Calculated properties

formula & symmetry & case & method & remark & result \\
\hline
La$_{6}$Sb$_{3}$PSe$_{2}$ & C2/m & - & r2SCAN & - & formation energy -1.8 eV per atom \\
Nb$_{5}$W$_{4}$Co & P4/mmm & under biaxial strain of +1.5% in the (100) plane & HSE06 & not the ground state; doubtful & density of states within about 0.2 eV of the Fermi level 0.510 states/eV per atom; energy relative to the unstrained cell 9.824 meV/atom; mean in-plane stress, positive in tension 6.051 GPa \\